DFT results

formula; system; theory; remark; ΔE_ads (negative for stable adsorption) [eV]; adsorption energy penalty vs. the clean surface (positive = weaker binding) [eV]
Ru(hfac)2(CO)2 adsorbed on Ru(0001) precovered with 5.0 H per nm²; 1.59 nm² cell, hfac: hexafluoroacetylacetonate; r²SCAN+rVV10//rev-vdW-DF2; "the same calculation in rev-vdW-DF2 missed its lab check on clean surfaces; the search may have missed a lower arrangement of the layer"; -4.16; 0.29